DFT results

Crystal & Case & Theory & Remark & Number of broken back bonds in the cell \\
\hline
rearranged form of bare monoclinic ZrO2(001), after replacing 2.8 O per nm² by S & in-plane supercell area: 1.07 nm2 & r2SCAN+rVV10 & - & 0 \\
diamond(100)-(2×1), with one H on each dimer atom, after replacing 7.9 H per nm² by F & in-plane supercell area: 1.01 nm2 & r2SCAN+rVV10 & - & 0 \\
F-adsorbed ZrN(100) (θ = 2.4 F/nm², initially adsorbate-free surface) & in-plane supercell area: 0.84 nm2 & r2SCAN+rVV10 & - & 0 \\
GaN(10$\bar{1}$0) terminated with one F per top Ga and one H per top N, after adsorption of 6.1 HF per nm² & in-plane supercell area: 0.99 nm2 & r2SCAN+rVV10 & a rebuilt layer, which a real surface needn't reach & 6 \\
SrTiO$_3$(001) (tetragonal, SrO-terminated), starting from the bare surface, with 9.9 O per square nanometre exchanged for 2 F apiece & in-plane supercell area: 1.21 nm2 & r2SCAN+rVV10 & a rebuilt layer, which a real surface needn't reach & 24 \\
rearranged bare (0001)-oriented beta-Si$_3$N$_4$ surface that has adsorbed 6.0 × 10¹⁴ HF molecules/cm² & in-plane supercell area: 1.50 nm2 & r2SCAN+rVV10 & a rebuilt layer, which a real surface needn't reach & 9 \\
(2×1)-reconstructed Ge(100) with one Cl on every dimer atom after Cl→F exchange of 6.3 per nm² & in-plane supercell area: 1.28 nm2 & r2SCAN+rVV10 & - & 0 \\
Nb(110) surface carrying 3.3 adsorbed sulfur atoms per nm², with no termination before adsorption & in-plane supercell area: 0.92 nm2 & r2SCAN+rVV10 & - & 0 \\
initially bare Au(111), after adsorbing 6.9 F per nm² & 0.87 nm² cell & r2SCAN+rVV10 & a rebuilt layer, which a real surface needn't reach & 8 \\
Mo(100) surface carrying 7.6 adsorbed hydrogen atoms per nm², with no termination before adsorption & in-plane supercell area: 0.79 nm2 & r2SCAN+rVV10 & r2SCAN+rVV10's magnetism here may be an artefact & 0 \\
Ag(111) surface carrying 4.6 adsorbed sulfur atoms per nm², with no termination before adsorption & in-plane supercell area: 0.86 nm2 & r2SCAN+rVV10 & a rebuilt layer, which a real surface needn't reach & 8 \\
initially clean (1$\bar{1}$02) facet of α-phase Al$_2$O$_3$ with HF adsorbed to a surface density of 0.8 × 10¹⁴ molecules/cm² & in-plane supercell area: 1.22 nm2 & r2SCAN+rVV10 & - & 0 \\
F-adsorbed GaAs(110) (θ = 1.5 F/nm², initially adsorbate-free surface) & in-plane supercell area: 1.35 nm2 & r2SCAN+rVV10 & a rebuilt layer, which a real surface needn't reach & 4 \\
Rh(111) surface carrying 4.0 adsorbed iodine atoms per nm², with no termination before adsorption & in-plane supercell area: 0.75 nm2 & r2SCAN+rVV10 & r2SCAN+rVV10's magnetism here may be an artefact & 0 \\
Si(111)(2×2) + 2.6 Cl/nm², adsorbed on the bare adatom–rest-atom surface & in-plane supercell area: 1.53 nm2 & r2SCAN+rVV10 & a rebuilt layer, which a real surface needn't reach & 6 \\